Formula  Case  Theory  Remark  Core-level Ir 4f7/2 binding energy (from the Fermi level, calibrated to one measured line) [eV]  Core-level Ir 4f7/2 binding-energy shift (relative to the substrate's own line) [eV]  Initial-state part of the Ir 4f7/2 shift (relative to the substrate's own line) [eV]  Final-state (screening) part of the Ir 4f7/2 shift (relative to the substrate's own line) [eV]
Ir(111), with a quarter layer of O in fcc hollows (2×2)  surface Ir atom (bonded to 9 Ir, and to O of the adsorbate; 1.2 Å below the adsorbate-free surface's top heavy atom; one of 2 alike) beside reacted O3 (split into O2 (on Ir) and O (on Ir)), coverage 0.98 per nm²  r2SCAN ΔSCF on r2SCAN+rVV10 geometries  other products may be lower  60.47  -0.33  -0.36  0.03